DFT results

crystal & space group & case & theory & result & lab value \\
\hline
Cu2S & I41/amd & +1.5% biaxial strain in the (001) plane & DFT-PBEsol & unit cell dimension a 6.957 Å; lattice parameter c 3.716 Å; ρ$_{calc}$ 5.877 g/cm3; average nearest-neighbor distance 2.229 Å; minimum first-shell distance around S 2.229 Å; maximum first-shell bond length around sulfur 2.229 Å & unstrained Cu2S (orthorhombic): density = 5.6 g/cm³ (298 K) \\
ZnSiO3 & Ibam & +1.5% biaxial strain in the (001) plane & DFT-PBEsol & unit cell dimension a 9.512 Å; b-axis length 11.11 Å; lattice parameter c 5.448 Å; ρ$_{calc}$ 3.263 g/cm3; average nearest-neighbor distance 1.702 Å; minimum first-shell distance around O 1.641 Å & unstrained ZnSiO3 (amorphous): density = 3.86 g/cm³ (glass) \\
LiAgIn2Se4 & I-4 & - & DFT-PBEsol & unit cell dimension a 6.011 Å; lattice parameter c 11.74 Å; ρ$_{calc}$ 5.171 g/cm3; average nearest-neighbor distance 2.556 Å & - \\
AgCuIn$_2$ & Pmm2 & at 8 GPa & DFT-r2SCAN & unit cell dimension a 3.079 Å; b-axis length 4.300 Å; lattice parameter c 5.312 Å; ρ$_{calc}$ 9.469 g/cm3; average nearest-neighbor distance 2.774 Å; minimum first-shell distance around In 2.759 Å & - \\